Within DFT-HSE06, interstitial H near the interface of Al2O3 on 4H-SiC(0001) (4.9 Å into the amorphous Al2O3 from interface 1, the Si face, (0001), of 4H-SiC against Al2O3, bonded to 1 O at charge +1, bonded to 2 Al at charge -1) (remark: one site in one model; one charge is only metastable; this method missed its lab check) is found to have a (+1/0) charge transition level above the VBM of 4H-SiC of 3.68 eV, a +1/0 ionization level below the CBM of 4H-SiC of -0.55 eV, a defect level (+1/0) above EV of a-Al2O3 of 5.74 eV and a conduction band minimum of amorphous Al2O3 minus the (+1/0) charge transition level of -0.31 eV. H_i near the interface of nitrided SiO2 with polar-face 4H-SiC (4.9 Å into the 4H-SiC from interface 1, the Si face, (0001), of 4H-SiC against nitrided SiO2, bonded to 1 C + 1 Si at charge +1, bonded to 2 Si at charge -1) was studied in HISS (remark: one site in one model; a metastable level in HSE06; the same calculation in HSE06 missed its lab check), where its (+1/0) charge transition level above the VBM of 4H-SiC equals 3.18 eV.